Simulation summary

According to TASK, Cs2PaF7 (C2/c) has a calculated direct–fundamental bandgap difference (TASK) of 0.00 eV.

According to TASK, AgCdInS3 (Cm) has a calculated direct–fundamental bandgap difference (TASK) of 0.02 eV.

At the TASK level, monoclinic gold(III) sulfide (C2) shows a calculated direct–fundamental bandgap difference (TASK) of 0.15 eV.

According to TASK, tetragonal LiAgO (I4/mmm) has a calculated direct–fundamental bandgap difference (TASK) of 0.54 eV.

At the TASK level, monoclinic Ag<sub>2</sub>ZrTe<sub>3</sub> (C2/m) shows a calculated direct–fundamental bandgap difference (TASK) of 0.14 eV.

According to TASK, anorpiment (arsenic trisulfide) has a calculated direct–fundamental bandgap difference (TASK) of 0.22 eV.

According to TASK, orthorhombic SrMgGe (Pnma) has a calculated direct–fundamental bandgap difference (TASK) of 0.00 eV.

According to TASK, Zn2SiO5 (Imm2) has a calculated direct–fundamental bandgap difference (TASK) of 0.04 eV.

According to TASK, orthorhombic SrZn<sub>2</sub>O<sub>3</sub> (Cmc2<sub>1</sub>) has a calculated direct–fundamental bandgap difference (TASK) of 0.00 eV.

According to TASK, monoclinic Ca<sub>2</sub>Ni<sub>3</sub>O<sub>8</sub> (C2/m) has a calculated direct–fundamental bandgap difference (TASK) of 0.13 eV.

According to TASK, monoclinic ordered Cd<sub>0.5</sub>Zn<sub>0.5</sub>Te<sub>0.25</sub>Se<sub>0.75</sub> (C2) has a calculated direct–fundamental bandgap difference (TASK) of 0.00 eV.

At the TASK level, monoclinic CaMg<sub>3</sub>GeN<sub>4</sub> (Cm) shows a calculated direct–fundamental bandgap difference (TASK) of 0.01 eV.

According to TASK, hexagonal ordered InTe<sub>0.75</sub>S<sub>0.25</sub> (P6<sub>3</sub>mc) has a calculated direct–fundamental bandgap difference (TASK) of 0.00 eV.

According to TASK, CuSc5S8 (F-43m) has a calculated direct–fundamental bandgap difference (TASK) of 0.00 eV.

At the TASK level, cubic LiSiB (F-43m) shows a calculated direct–fundamental bandgap difference (TASK) of 2.56 eV.

At the TASK level, Lu2WO6 (P42/mnm) shows a calculated direct–fundamental bandgap difference (TASK) of 0.00 eV.

At the TASK level, HgAl2S4 (I-4) shows a calculated direct–fundamental bandgap difference (TASK) of 0.11 eV.

According to TASK, 1:2 ordered perovskite barium magnesium niobate has a calculated direct–fundamental bandgap difference (TASK) of 0.19 eV.

According to TASK, tetragonal MgAl<sub>2</sub>SiN<sub>4</sub> (I-42m) has a calculated direct–fundamental bandgap difference (TASK) of 0.24 eV.

According to TASK, tetragonal lanthanum oxyfluoride has a calculated direct–fundamental bandgap difference (TASK) of 0.09 eV.

At the TASK level, LaAgZnAs2 (P3m1) shows a calculated direct–fundamental bandgap difference (TASK) of 0.00 eV.

At the TASK level, orthorhombic SrGeSe<sub>2</sub> (Pmc2<sub>1</sub>) shows a calculated direct–fundamental bandgap difference (TASK) of 0.00 eV.

According to TASK, orthorhombic InGa<sub>2</sub>N<sub>3</sub> (Cmc2<sub>1</sub>) has a calculated direct–fundamental bandgap difference (TASK) of 0.00 eV.

At the TASK level, hexagonal Tb<sub>2</sub>OSeF<sub>2</sub> (P6<sub>3</sub>/m) (remark: 4f levels left out) shows a calculated direct–fundamental bandgap difference (TASK) of 0.00 eV.

At the TASK level, calcite-type indium borate shows a calculated direct–fundamental bandgap difference (TASK) of 0.51 eV.

According to TASK, tetragonal Ba<sub>2</sub>OTe (P4/nmm) has a calculated direct–fundamental bandgap difference (TASK) of 0.00 eV.

At the TASK level, β-NaFeO2-type magnesium tin nitride shows a calculated direct–fundamental bandgap difference (TASK) of 0.00 eV.

According to TASK, monoclinic Sr<sub>4</sub>GeN<sub>4</sub> (C2/c) has a calculated direct–fundamental bandgap difference (TASK) of 0.11 eV.

At the TASK level, orthorhombic LiBa<sub>3</sub>Zr<sub>5</sub>Ta<sub>3</sub>O<sub>21</sub> (Cmc2<sub>1</sub>) shows a calculated direct–fundamental bandgap difference (TASK) of 0.00 eV.

At the TASK level, I-copper tungsten sulfide shows a calculated direct–fundamental bandgap difference (TASK) of 0.27 eV.

According to TASK, CdTi2O5 (Cmcm) has a calculated direct–fundamental bandgap difference (TASK) of 0.11 eV.

According to TASK, tetragonal Cd<sub>2</sub>OTe (I-42d) has a calculated direct–fundamental bandgap difference (TASK) of 0.08 eV.